Calculated properties

Crystal; Symmetry; Theory; Volume [Å³ per atom]
LaEr2Tl; P4/mmm; MACE-MPA-0 (machine-learned potential); 30.5